Computed values

harmonic transition-state theory on RPBE//rev-vdW-DF2 gives dissociation of adsorbed Al(iPr-amd)(CH$_{3}$) into adsorbed Al(CH$_{3}$) and adsorbed iPr-amd on Al-terminated NiAl(100) (iPr-amd: N,N'-diisopropylacetamidinate) (remark: DFT didn't follow the whole path) a log10(k$_{1}$/s⁻¹), forward step, T = 200 °C of 4.1, a log10(k$_{1}$/s⁻¹), forward step, T = 300 °C of 5.6, a log10(k$_{1}$/s⁻¹), forward step, T = 400 °C of 6.7 and a base-10 logarithm of the per-site reverse rate constant in s⁻¹ at 300 °C and unit coverages of -6.8.
PBEsol gives F diffusion along the coincidence interface of Rh(111) with β-Si3N4(0001) (matched at 25:3 surface cells, rotated by 30°, Si3N4 strained by 2% and 2%) (remark: the same calculation in r2SCAN missed its lab check; an idealized interface; metastable, as the host can rebuild around the defect) an interstitial F energy relative to the most stable F site there of 0.00 eV.
PBEsol on HSE06 geometries predicts that a substitutional lanthanum impurity at the hafnium site paired with a substitutional silicon impurity at the hafnium site in monoclinic hafnium(IV) oxide (charge 0, spin 1/2, about C1 symmetry, nucleus: Hf with 7 O at 2.01 to 2.27 Å, 2.14 Å from the atom with the most spin) (remark: a lower, rearranged state exists; the isotropic part lacks core polarization) has an isotropic hyperfine coupling constant of ¹⁷⁷Hf of -14.7 MHz and a ¹⁷⁷Hf dipolar HFC A$_{dip}$ (A∥ = A$_{iso}$ + 2A_dip) of 0.57 MHz.
r2SCAN predicts that a substitutional nitrogen impurity at the oxygen site paired with a substitutional nitrogen impurity at the oxygen site in hafnium zirconate in Pc, monoclinic (chemically ordered alloy, most stable configuration at every charge state) (remark: the spin is unsure; not checked against measurements) has a lowest diagonal component of the elastic dipole tensor in its principal axes, for charge state +2 and a Fermi level at the valence band edge (positive if it swells the crystal) of 5.8 eV, a median eigenvalue of P$_{ij}$ for q = +2 and E$_{F}$ = E$_{v}$ (positive = lattice expansion) of 9.5 eV and a maximum eigenvalue of the elastic dipole tensor P$_{ij}$ for q = +2 and E$_{F}$ = E$_{VBM}$ (positive = expansive) of 16.2 eV.